Calculated properties

crystal & symmetry & case & theory & result \\
\hline
Bi$_2$GaZr$_6$ (10$\bar{1}$0) surface & No. 189 & film 19.9 angstroms in thickness & HSE & computed bandgap energy 0.0 eV \\
ThCr2Si2-type Co$_2$SrSi$_2$ & - & neutral Si$_\text{Co}$ defect, calculated in a cell of 25 atoms & r²SCAN & electronic density of states near the Fermi level (within about 0.4 eV) 0.517 states/eV per atom \\